First-principles data

Pb2Sn2STe3 (Pmmm) by TASK → electron effective mass 0.14 m_e
Sr2CoN2O8 (C2/m) by LDA+U → magnetic moment 0.2 μB/atom
Ag3BiSe4 (P-43m) by PBEsol → lowest optical phonon at the zone centre (negative if imaginary) 24.48 cm⁻¹
Hf2ZrSiC4 (P3m1), P3m1 order with 10% unlike pairs by r2SCAN → energy relative to the P3m1 order with 20% unlike pairs 0.751 meV/atom
La2FeTe (R-3m), on the lattice of La2GaTe by r2SCAN → bulk modulus 37 GPa
Pd3TaTeSe7 (Pm), -2.4% uniaxial strain along [001] by LDA → theoretical band gap 0.0 eV
MoCo2Ti (I4/mmm) by PBEsol → density of states within about 0.2 eV of the Fermi level 1.121 states/eV per atom, mean Fermi velocity 3.308 10⁵ m/s
ScPt7 (Fm-3m) by r2SCAN+rVV10 (remark: doubtful: it includes the strain energy of another functional's geometry) → formation energy -0.6 eV/atom
CaNiO2 (P4/mmm) by PBEsol+DMFT → largest lasting moment of a d shell in the paramagnet 1.760 μB, largest instantaneous moment of a d shell 1.834 μB
SnV4CGe4 (I-4m2), on the lattice of SnSi4CGe4 by r2SCAN → mean distance to the nearest neighbour 2.345 Å, mean distance from the V site to its 4 nearest neighbours 2.365 Å
KLaTa2O6 (Fm-3m) by r2SCAN → density of states within about 0.2 eV of the Fermi level 0.289 states/eV per atom
Tl2PdF3I (Amm2) by r2SCAN → volume 23 Å³/atom
In3GaAs4 (I4/mmm), at 0.5 GPa by r2SCAN+D3(BJ) → density of states within about 0.2 eV of the Fermi level 0.532 states/eV per atom
C8H6N2O2Te4 (P-1), at 8 GPa by HSE06+D3(BJ) → volume 11 Å³/atom
HgInGa4Te8 (P-42m) by r2SCAN → theoretical band gap 0.0 eV
MnNiSn (F-43m) by PET-OMat-S (machine-learned potential) → volume 17 Å³/atom
BaRuPtO6 (P-31m) by r2SCAN → formation energy -1.4 eV/atom
MnP-type molybdenum monoarsenide (Pnma), +0.75% uniaxial strain along [010] by HSE06 → density of states within about 0.2 eV of the Fermi level 0.352 states/eV per atom, energy relative to the unstrained cell 0.570 meV/atom, uniaxial stress, positive in tension 1.614 GPa
AgGaP2SeS5 (P1) by TASK → theoretical smallest direct gap 2.112 eV
La3BiSe2 (P-3m1), at 1.5 GPa by PBEsol → theoretical band gap 0.0 eV
ZnInGaSe3Te (P1), P1 order with 50% unlike pairs by PET-OMat-S (machine-learned potential) → energy relative to the P1 order with 100% unlike pairs 10.76 meV/atom
TiWAl6 (C2/m), +0.5% uniaxial strain along [100] by PBEsol → density of states within about 0.2 eV of the Fermi level 0.236 states/eV per atom, energy relative to the unstrained cell 0.276 meV/atom, uniaxial stress, positive in tension 1.218 GPa
GeSc2S4 (C2/m), on the lattice of GeIn2S4 by r2SCAN → electron effective mass 0.74 m_e
Ba2WTiO6 (Fm-3m) by HSE06 → lowest optical phonon at the zone centre (negative if imaginary) 127.7 cm⁻¹